Within revTPSS, Ca3Hf3Al2C2 (space group P-4m2, no. 115) (-0.5% uniaxial strain along [110]) is found to have a calculated bandgap of 0.0 eV.

TiMo3CN3 (space group P3m1, no. 156) (+1.6% biaxial strain in the (0001) plane) was studied in vdW-DF-cx, where its calculated bandgap equals 0.0 eV.

SrNbPS6 (space group P312, no. 149) was studied in DFT-LDA, where its calculated bandgap equals 0.0 eV.

Within DFT (PBEsol), Pt2Ni2GeSi3 (space group Pm, no. 6) (-1.6% biaxial strain in the (100) plane) is found to have a calculated bandgap of 0.0 eV.